First-principles data

r2SCAN gives Ga2NiY (Cmmm, No. 65) a bandwidth of hyperbolic dispersion of 0.00 eV and an avg. Im ε_inter for λ from 800 to 2500 nm of 25.
r2SCAN gives Sn3InAg4La2 (P-4m2, No. 115) an imaginary part of the interband dielectric function at 3 eV of 13 and an imaginary part of the interband dielectric function at 5 eV of 6.4.